DFT results

[PET-OMat-S (machine-learned potential)] Mn5FeGe2 (space group Amm2) (remark: without LO-TO splitting): ω_max(Γ) = 288 cm-1